First-principles data

## beta-CoGa, Ga 2p core electrons, reference: gallium, in space group 64
DFT-r2SCAN results
XPS binding energy referenced to E_F: 1116.26 eV
core-level binding energy shift: -0.14 eV
core-level shift excluding final-state screening: -0.29 eV
core-hole screening contribution to the binding energy shift: 0.15 eV

## ScHf3N (Pmn21), N 1s core level, reference: TiN, in space group 225
DFT-r2SCAN results
XPS binding energy referenced to E_F: 396.58 eV
core-level binding energy shift: -0.59 eV
core-level shift excluding final-state screening: -0.72 eV
core-hole screening contribution to the binding energy shift: 0.13 eV

## 4H-barium ruthenium trioxide, O 1s core electrons, reference: IrO2, in space group 136
DFT-r2SCAN results
XPS binding energy referenced to E_F: 529.13 eV
core-level binding energy shift: -0.87 eV
core-level shift excluding final-state screening: -0.99 eV
core-hole screening contribution to the binding energy shift: 0.12 eV

## AgMnIn4S8 (R3m), Mn 2p core level, reference: ferromagnetic MnP, in space group 62
DFT-r2SCAN results
XPS binding energy referenced to E_F: 639.43 eV
core-level binding energy shift: 0.73 eV
core-level shift excluding final-state screening: -0.06 eV
core-hole screening contribution to the binding energy shift: 0.79 eV

## L12 TaIr3 (Pm-3m), Ir 4f core level, reference: iridium, in space group 225
DFT-r2SCAN results
XPS binding energy referenced to E_F: 60.54 eV
core-level binding energy shift: -0.26 eV
core-level shift excluding final-state screening: -0.45 eV
core-hole screening contribution to the binding energy shift: 0.19 eV

## Zr6Pt7Ga16 (Fm-3m), Pt 4f core electrons, reference: platinum, in space group 225
DFT-r2SCAN results
XPS binding energy referenced to E_F: 72.74 eV
core-level binding energy shift: 1.67 eV
core-level shift excluding final-state screening: 0.98 eV
core-hole screening contribution to the binding energy shift: 0.68 eV

## Y5Si4 (P21/c), Si 2p core level, reference: silicon, in space group 227
DFT-r2SCAN results
XPS binding energy referenced to E_F: 97.98 eV
core-level binding energy shift: -0.81 eV
core-level shift excluding final-state screening: -0.39 eV
core-hole screening contribution to the binding energy shift: -0.42 eV

## rock-salt ZrN (Fm-3m), N 1s core level, reference: TiN, in space group 225
DFT-r2SCAN results
XPS binding energy referenced to E_F: 397.32 eV
core-level binding energy shift: 0.15 eV
core-level shift excluding final-state screening: 0.16 eV
core-hole screening contribution to the binding energy shift: -0.01 eV